DFT results

- zirconium(IV) telluride (ZrTe$_{2}$) (#186): rVV10 density of states within about 0.2 eV of the Fermi level 0.338 states/eV per atom
- Al1 Cu1 O6 Sn2 (#146), at 8 GPa: LDA density of states within about 0.2 eV of the Fermi level 0.674 states/eV per atom
- Ge1 Si4 Sn3 (#25): LDA density of states within about 0.2 eV of the Fermi level 0.040 states/eV per atom
- B2 N1 Rh2 Sr1 (#139): TM density of states within about 0.2 eV of the Fermi level 0.256 states/eV per atom
- In1 Mg2 Pd1 (#123): vdW-DF3-opt1 density of states within about 0.2 eV of the Fermi level 0.319 states/eV per atom, mean Fermi velocity 10.12 10⁵ m/s
- CSi3Ge4 (R3m): BLYP density of states within about 0.2 eV of the Fermi level 0.069 states/eV per atom
- As3 In4 N1 (#25), on the lattice of In4NP3: MS1 density of states within about 0.2 eV of the Fermi level 0.035 states/eV per atom
- Au4 In1 Sn3 (#25): WC density of states within about 0.2 eV of the Fermi level 0.333 states/eV per atom